Q: What does PBEsol+DMFT give for a substitutional Fe impurity at the Ni site (site 1 of 2) in Ni3Se4O10Cl2 (C2/m, no. 12) (dopant: Fe, 11.1%) (remark: not the ground state)?
A: The largest lasting moment of a d shell in the paramagnet is 3.852 μB and the largest instantaneous moment of a d shell is 3.872 μB.

Task: estimate the DFT-HSE06 result for the (010) facet of GaIn4As2Sb3 (Imm2, no. 44) (t_film = 8.9 Å) (remark: doubtful: it includes the strain energy of another functional's geometry).
Answer: surface energy 0.5 J/m²

Task: estimate the DFT-r2SCAN result for a substitutional N impurity at the S site (next to 4 Sc and 2 Sn) in SnSc2S4 (P4/mmm, no. 123) (dopant: N, 25%).
Answer: lattice constant a 5.140 Å, lattice constant c 5.205 Å, mean distance from the doped site to its 6 nearest neighbours 2.600 Å and change in volume per atom -8.026 %

Task: estimate the r2SCAN+rVV10 result for a sheet of TlMoOI4 (C2, no. 5) (2-layer slab) (remark: not the ground state).
Answer: largest spin moment on one atom 0.476 μB